When a sheet of HfTiSe4 (+1% uniaxial strain along a shortest lattice vector) is calculated with DFT-LDA, the workfunction is 5.55 eV.

We ran DFT (r2SCAN) on a 2D sheet of tantalum selenide TaSe₂ and found that its workfunction is 5.49 eV.

We ran RPBE+SOC on a sheet of NbSSe (+0.75% uniaxial strain in its plane, at right angles to a shortest lattice vector) (remark: doubtful) and found that its workfunction is 5.53 eV.

We ran BLYP on a sheet of Fe2STe (+1.2% uniaxial strain in its plane, at right angles to a shortest lattice vector) (remark: doubtful) and found that its workfunction is 4.12 eV.